DFT results

wurtzite GaN (space group P63mc), Ir on Ga's site, charge -1, spin 3/2, about C3v symmetry, nucleus: Ga with 4 N at 1.91 to 1.95 Å, 3.25 Å from the atom with the most spin, mean of 3 alike / DD-PBE0 on HSE06 geometries / quadrupole coupling eQVzz/h of ⁶⁹Ga -10.5 MHz / net spin on the atom (in its Voronoi cell) 0.010 electrons
monoclinic gallium oxide, (Hf_Ga–V_Ga) defect complex, charge 0, spin 1, on the Ga site with 4 O at a mean 1.84 Å and the Ga site with 4 O at a mean 1.84 Å, about C2h symmetry, nucleus: Ga with 4 O at 1.82 to 1.86 Å, 4.28 Å from the atom with the most spin, mean of 2 alike / PBEsol on HSE06 geometries / quadrupole coupling eQVzz/h of ⁶⁹Ga 14.8 MHz / net spin on the atom (in its Voronoi cell) -0.001 electrons